Calculated properties

Calculations on a neutral tantalum-site vacancy (15-fold site) in Rh3Ta4 (P6/mmm) (supercell of 28 atoms) with HSEsol yield a DOS within ~0.4 eV of E_F of 0.523 states/eV per atom. With optB88-vdW, we obtain for a rhenium atom occupying a niobium lattice site in 1T-niobium diselenide (1 of 9 replaced) a substitutional energy of 1.63 eV.